S vacancy near the interface of a-Al$_{2}$O$_{3}$ on ML MoS$_{2}$, in monolayer MoS$_{2}$, 1.5 Å from interface 2, coordinated by 3 Mo / HISS (remark: one site in one model; a nearby site is lower; a lower state of another sort isn't counted; a broken-symmetry spin state; the same calculation in HSE06 missed its lab check) / E(0/-1) − E$_{v}$, 1L-MoS$_{2}$: 1.19 eV / E(-1/-2) − E$_{v}$, 1L-MoS$_{2}$: 2.02 eV
O vacancy near the interface of a-HfO$_{2}$ on ML MoS$_{2}$, site in the amorphous HfO$_{2}$ film, 5.2 Å off interface 1, CN = 4 (Hf) / HISS (remark: one site in one model; one charge is only metastable; a nearby site is lower; a lower state of another sort isn't counted; not converged with the cell's size; a lower structure may be missing; the same calculation in HSE06 missed its lab check) / E(+2/+1) − E$_{v}$, 1L-MoS$_{2}$: 3.35 eV / E(+2/0) − E$_{v}$, 1L-MoS$_{2}$: 3.07 eV